Li4HF3 in Pm-3m, +0.75% uniaxial strain along [111]
functional: HSE
remark: doubtful: the differences between the cells may be largely numerical noise or rounding
hole effective mass (harmonic mean over directions): 2.098 m_0

Sr4SeTe3 in Cmmm, +1.2% uniaxial strain along [100]
functional: BLYP+D3
hole effective mass (harmonic mean over directions): 0.396 m_0

molybdenum trisulphide (MoS<sub>3</sub>) in Pnma, No. 62, (001) plane strained biaxially by +2.4%, remaining dimensions unchanged
functional: non-SCC DFTB+LJ (tight binding)
remark: doubtful
hole effective mass (harmonic mean over directions): 2.707 m_0

GeH<sub>3</sub>F<sub>2</sub>NOS in P-1, No. 2, P = 0.5 GPa
functional: r2SCAN+D3(BJ)-ATM
remark: doubtful
hole effective mass (harmonic mean over directions): 4.382 m_0

TlIBr<sub>6</sub> in P-1, No. 2
functional: MGGAC
remark: doubtful
hole effective mass (harmonic mean over directions): 1.238 m_0

ordered Cs<sub>0.5</sub>K<sub>0.5</sub>HCl<sub>2</sub> in I422, No. 97
functional: HSE
remark: doubtful
hole effective mass (harmonic mean over directions): 1.603 m_0

GeIBr2 in C2/m, at 1 GPa
functional: r2SCAN+D3(BJ)
hole effective mass (harmonic mean over directions): 1.972 m_0

C<sub>6</sub>H<sub>2</sub>Cl<sub>2</sub>O<sub>4</sub> in P2<sub>1</sub>/c, No. 14, (001) plane strained biaxially by -1%
functional: rVV10
hole effective mass (harmonic mean over directions): 2.735 m_0
strain energy E<sub>s</sub>: 0.272 meV per atom
mean in-plane normal stress in the tension-positive convention: -0.372 GPa

Ba<sub>2</sub>Zn<sub>2</sub>PAsO in Cm, No. 8
functional: GGA-PBEsol
remark: doubtful
hole effective mass (harmonic mean over directions): 0.389 m_0

Sn<sub>6</sub>H<sub>16</sub>O<sub>4</sub>P<sub>2</sub> in P-1, No. 2, (100) plane strained biaxially by +1.5%, remaining dimensions unchanged
functional: optB88-vdW
hole effective mass (harmonic mean over directions): 1.450 m_0

Hg<sub>2</sub>NI in P6<sub>3</sub>/mmc, No. 194, with the lattice vectors of Hg<sub>2</sub>NBr
functional: GGA-PBEsol
hole effective mass (harmonic mean over directions): 0.521 m_0

LiScHf<sub>2</sub>O<sub>6</sub> in R3, No. 146
functional: HSE
remark: doubtful
hole effective mass (harmonic mean over directions): 2.091 m_0

BiSbO4 in I41/amd, on the lattice of BiVO4
functional: LAK
hole effective mass (harmonic mean over directions): 0.774 m_0

ordered Mg<sub>1.5</sub>Zn<sub>0.5</sub>SnO<sub>3</sub> in P4mm, No. 99, P = 1.5 GPa
functional: LDA
hole effective mass (harmonic mean over directions): 1.850 m_0

CsRb2CdF5 in Immm, -2.25% biaxial strain in the (100) plane
functional: GGA-PBEsol
remark: doubtful
hole effective mass (harmonic mean over directions): 1.912 m_0

Ca<sub>2</sub>LaNbO<sub>6</sub> in P2<sub>1</sub>/c, No. 14, +0.5% uniaxial strain parallel to [001]
functional: r²SCAN
hole effective mass (harmonic mean over directions): 3.243 m_0
strain energy E<sub>s</sub>: 0.098 meV per atom
σ (uniaxial, tension positive): 0.594 GPa